Simulation summary

Calculations on Si(111), with one H on each top Si atom, after adsorbing 0.9 HCl per nm² (1.15 nm² cell) with r²SCAN+rVV10 (remark: a rebuilt layer, which a real surface needn't reach) yield a mean atoms-in-molecules (AIM) charge by Bader partitioning for added Cl with Si coordination number 1 of -0.78 e and a r(Cl-Si), average bond length for added Cl atoms bonded to 1 Si of 2.089 Å. With r²SCAN+rVV10, we obtain for the surface obtained by adsorbing 5.0 HF per nm² on bare a-HfO2 (1.20 nm² surface cell) (remark: a rebuilt layer, which a real surface needn't reach; one patch of a glass that a learned potential made) a mean atoms-in-molecules (AIM) charge by Bader partitioning for added F with Hf coordination number 1 of -0.74 e and a r(F-Hf), average bond length for added F atoms bonded to 1 Hf of 1.959 Å. Calculations on AlN(10-10), with one OH on each top Al and one H on each top N, after adsorbing 4.3 HF per nm² (0.93 nm² cell) with r²SCAN+rVV10 (remark: a rebuilt layer, which a real surface needn't reach; the starting surface has a lower form) yield a mean atoms-in-molecules (AIM) charge by Bader partitioning for added H with N coordination number 1 of 0.40 e and a r(H-N), average bond length for added H atoms bonded to 1 N of 1.025 Å.